DFT results

| compound | space group | system | functional | remark | threshold defect concentration (lowering the lattice thermal conductivity at 300 K by 10%) [cm⁻³] | threshold defect concentration (lowering the lattice thermal conductivity at 300 K by 50%) [cm⁻³] |
|---|---|---|---|---|---|---|
| C | Fd-3m | O on C's site, charge -1, 1 unpaired electron, no free-carrier scattering | r2SCAN + T-matrix and Boltzmann transport | this method missed its lab check on dopants that give free carriers; leaves out scattering by the defect's spin or reorientation; rough, as its spin state depends on the k-points | 1.8e+18 | 2.6e+19 |
| B3 AlP | - | Zr at the Al position (Zr<sub>Al</sub>), charge +1, no free-carrier scattering | HSE06 (partly with r2SCAN force constants) + T-matrix and Boltzmann transport | the same calculation in r2SCAN missed its lab check on dopants that give free carriers; the defect's scattering is probably a little low; from a small supercell, whose images affect the defect strongly | 2.6e+18 | 5.9e+19 |